Simulation summary

ScAlInGaO6 in R3, No. 146 was studied in GGA-PBEsol, where its C44 equals 87.23 GPa, its maximum zone-centre phonon frequency ω_max of the modelled cell equals 668.5 1/cm, its energy of mixing ΔE_mix (reference states: Sc2InGaO6 and Al2InGaO6, both in space group R3) equals -2.493 meV atom⁻¹, its νH equals 0.304, its speed of sound (longitudinal, polycrystalline) equals 7.576 km s⁻¹ and its transverse acoustic velocity vT in polycrystalline form equals 4.023 km s⁻¹.
Within PET-OMat-S (machine-learned potential), Ta2RuCo in P4/mmm, No. 123 (remark: not the ground state) is found to have a C44 of 64.98 GPa.
Ni2AuInBi in P3m1, No. 156 was studied in SevenNet-0 (machine-learned potential), where its C44 equals 16.77 GPa, its νH equals 0.413, its speed of sound (longitudinal, polycrystalline) equals 3.243 km s⁻¹, its transverse acoustic velocity vT in polycrystalline form equals 1.247 km s⁻¹ and its ΘD (elastic) equals 158.2 K.
VNbC2 in P-6, No. 174 was studied in PET-OMAD-S (machine-learned potential), where its C44 equals 99.66 GPa and its maximum zone-centre phonon frequency ω_max of the modelled cell equals 741.9 1/cm.
Within PET-MAD-S 1.6 (machine-learned potential), In3PSb2 in P3m1, No. 156 is found to have a C44 of 19.60 GPa.
MgZnGe2O6 in R3 was studied in rigid-ion Morse (force field), where its C44 equals 59.92 GPa, its νH equals 0.295, its speed of sound (longitudinal, polycrystalline) equals 7.431 km s⁻¹, its transverse acoustic velocity vT in polycrystalline form equals 4.004 km s⁻¹ and its ΘD (elastic) equals 621.2 K.
BiSbSTe2 in R3m was studied in PET-MAD-S 1.6+D3(BJ) (machine-learned potential), where its C44 equals 19.76 GPa.
Within PET-OMat-S+D3(BJ) (machine-learned potential), ordered GaP0.8As0.2 in I-4, No. 82 is found to have a C44 of 62.22 GPa, a νH of 0.244, a Vickers hardness predicted by an empirical model of 7.260 GPa, a speed of sound (longitudinal, polycrystalline) of 5.685 km s⁻¹, a transverse acoustic velocity vT in polycrystalline form of 3.307 km s⁻¹ and a ΘD (elastic) of 398.0 K.
Within MACE-MPA-0 (machine-learned potential), DyLaRu6B4 in P6/mmm, No. 191 is found to have a C44 of 60.11 GPa.
Within SevenNet-l3i5 (machine-learned potential), ordered LiTa0.5Nb0.5O3 in R-3, No. 148 is found to have a C44 of 95.81 GPa, a νH of 0.244, a speed of sound (longitudinal, polycrystalline) of 6.593 km s⁻¹, a transverse acoustic velocity vT in polycrystalline form of 3.838 km s⁻¹ and a ΘD (elastic) of 569.4 K.
ordered Cd0.5Zn0.5Te0.25Se0.75 in R3m, No. 160 was studied in Stillinger-Weber (force field), where its C44 equals 24.30 GPa, its maximum zone-centre phonon frequency ω_max of the modelled cell equals 311.0 1/cm, its νH equals 0.293, its speed of sound (longitudinal, polycrystalline) equals 4.152 km s⁻¹, its transverse acoustic velocity vT in polycrystalline form equals 2.246 km s⁻¹ and its ΘD (elastic) equals 250.3 K.
Within PET-MAD-S 1.6 (machine-learned potential), NaSbN2 in I-42d, No. 122 is found to have a C44 of 57.77 GPa, a maximum zone-centre phonon frequency ω_max of the modelled cell of 776.9 1/cm, a νH of 0.289, a speed of sound (longitudinal, polycrystalline) of 4.984 km s⁻¹, a transverse acoustic velocity vT in polycrystalline form of 2.713 km s⁻¹ and a ΘD (elastic) of 360.9 K.
Ta6In5 in P63/mmc was studied in SevenNet-0 (machine-learned potential), where its C44 equals 21.48 GPa.
Within SevenNet-0 (machine-learned potential), Hf3Ta2WN6 in P-6, No. 174 is found to have a C44 of 64.98 GPa, a maximum zone-centre phonon frequency ω_max of the modelled cell of 602.1 1/cm, an energy of mixing ΔE_mix (reference states: HfWN2 and HfTaN2, both in space group P3) of 19.08 meV atom⁻¹, a νH of 0.387, a speed of sound (longitudinal, polycrystalline) of 4.971 km s⁻¹ and a transverse acoustic velocity vT in polycrystalline form of 2.133 km s⁻¹.
Within GGA-PBEsol, TiRuRhAl in P4mm, No. 99 (remark: doubtful: differences from other cells or methods may come from unequal k-meshes, smearings or other settings) is found to have a C44 of 104.0 GPa.
Mn2ZnAl in P4/mmm was studied in PET-OMat-S (machine-learned potential), where its C44 equals 106.4 GPa, its νH equals 0.185, its speed of sound (longitudinal, polycrystalline) equals 5.816 km s⁻¹, its transverse acoustic velocity vT in polycrystalline form equals 3.616 km s⁻¹ and its ΘD (elastic) equals 500.2 K.
Ti3HfCN3 in R3m, No. 160 was studied in PET-OMat-S (machine-learned potential), where its C44 equals 169.6 GPa.
Within PET-OMAD-S (machine-learned potential), chalcopyrite silver aluminum telluride is found to have a C44 of 22.30 GPa, a νH of 0.346, a speed of sound (longitudinal, polycrystalline) of 3.582 km s⁻¹, a transverse acoustic velocity vT in polycrystalline form of 1.739 km s⁻¹ and a ΘD (elastic) of 187.2 K.
Within GFN1-xTB (tight binding), Ga6BiPO14 in R3m, No. 160 is found to have a C44 of 22.79 GPa, a maximum zone-centre phonon frequency ω_max of the modelled cell of 952.4 1/cm, a νH of 0.340, a speed of sound (longitudinal, polycrystalline) of 5.001 km s⁻¹, a transverse acoustic velocity vT in polycrystalline form of 2.464 km s⁻¹ and a ΘD (elastic) of 354.9 K.
Within MACE-MPA-0 (machine-learned potential), Sn2Si3C4Ge in R3m is found to have a C44 of 47.78 GPa.
Within PET-OMAD-S (machine-learned potential), InGaS3 in R3c, No. 161 is found to have a C44 of 15.43 GPa, a νH of 0.353, a speed of sound (longitudinal, polycrystalline) of 4.932 km s⁻¹, a transverse acoustic velocity vT in polycrystalline form of 2.351 km s⁻¹ and a ΘD (elastic) of 290.5 K.
half-Heusler HfPtGe in F-43m, No. 216 was studied in GGA-PBEsol, where its C44 equals 83.22 GPa, its νH equals 0.323, its speed of sound (longitudinal, polycrystalline) equals 4.402 km s⁻¹, its transverse acoustic velocity vT in polycrystalline form equals 2.251 km s⁻¹ and its ΘD (elastic) equals 281.5 K.
Zn2AsBr in R3m, No. 160 was studied in PET-OMAD-S+D3(BJ) (machine-learned potential), where its C44 equals 8.90 GPa.
Ti12BCSi4 in P-62m was studied in PET-OMat-S (machine-learned potential), where its C44 equals 107.9 GPa, its maximum zone-centre phonon frequency ω_max of the modelled cell equals 588.8 1/cm, its energy of mixing ΔE_mix (reference states: Ti6BSi2 and Ti6CSi2, both in space group P-62m) equals -1.756 meV atom⁻¹, its νH equals 0.239, its speed of sound (longitudinal, polycrystalline) equals 7.769 km s⁻¹ and its transverse acoustic velocity vT in polycrystalline form equals 4.551 km s⁻¹.
SrCdAlSi2 in P3m1, No. 156 was studied in PET-OMat-S (machine-learned potential), where its C44 equals 16.44 GPa.
PbCdTe2 in R-3m, No. 166 was studied in PET-OMat-S (machine-learned potential), where its C44 equals 16.47 GPa.
Within SevenNet-l3i5 (machine-learned potential), RhCo4Ni2 in R3m is found to have a C44 of 74.38 GPa.
La2CoNi7Zn2 in P-6m2, No. 187 was studied in PET-OMat-S (machine-learned potential), where its C44 equals 54.03 GPa, its maximum zone-centre phonon frequency ω_max of the modelled cell equals 299.6 1/cm, its energy of mixing ΔE_mix (reference states: LaNi4Zn and LaCo4Zn, both in space group P-6m2) equals 8.383 meV atom⁻¹, its νH equals 0.309, its speed of sound (longitudinal, polycrystalline) equals 4.846 km s⁻¹ and its transverse acoustic velocity vT in polycrystalline form equals 2.546 km s⁻¹.
Within PET-MAD-S 1.6+D3(BJ) (machine-learned potential), ordered InSe0.5S0.5 in R3m, No. 160 is found to have a C44 of 10.19 GPa and a νH of 0.277.
ordered Hf0.2Ti0.8N in R-3m, No. 166 was studied in PET-MAD-S 1.6 (machine-learned potential), where its C44 equals 186.1 GPa and its νH equals 0.247.
Nb5CN4 in I4/m, No. 87 was studied in PET-OMat-S (machine-learned potential), where its C44 equals 88.72 GPa, its νH equals 0.318, its speed of sound (longitudinal, polycrystalline) equals 7.460 km s⁻¹, its transverse acoustic velocity vT in polycrystalline form equals 3.852 km s⁻¹ and its ΘD (elastic) equals 574.3 K.
Within PET-MAD-S 1.6 (machine-learned potential), Sc2PBr3 in P4/mmm, No. 123 is found to have a C44 of 23.54 GPa.